Within r²SCAN+rVV10, CO2 adsorbed on α-cristobalite SiO2(101) with 2.4 OSiMe3 and 2.4 OH per nm² (coverage 0.61 per nm², intact) (remark: not checked against measurements; one of several forms of this termination; at best metastable, as a reacted form is lower in r2SCAN+rVV10) is found to have a binding energy to the surface (negative if bound) of -0.39 eV.
SiMeCl3 adsorbed on Si(100)-(2×1), with one H on each dimer atom (not dissociated, surface concentration 0.85E14 cm-2) was studied in rev-vdW-DF2//r²SCAN+rVV10 (remark: not checked against measurements), where its binding energy to the surface (negative if bound) equals -0.31 eV.
Within ωB97M-V//r²SCAN+rVV10, TiCl₄ precursor or reactant on an unpassivated monoclinic HfO₂(-111) surface (not dissociated, surface concentration 0.76E14 cm-2) (remark: not checked against measurements) is found to have a binding energy to the surface (negative if bound) of -3.31 eV.
Within HSE06-D3//r²SCAN+rVV10, C₂H₅ adsorbate on a hydroxylated α-Al₂O₃(0001) surface with a bridging OH coverage of 15.3 per nm² (not dissociated, surface concentration 0.73E14 cm-2) (remark: not checked against measurements) is found to have a binding energy to the surface (negative if bound) of -0.33 eV.